Nb5Se4 (I4/m, no. 87) was studied in r2SCAN, where its cell volume per atom equals 19.0 Å3/atom.
Within r2SCAN+D3(BJ), HfZr3S8 (R-3m, no. 166) is found to have a cell volume per atom of 23.1 Å3/atom.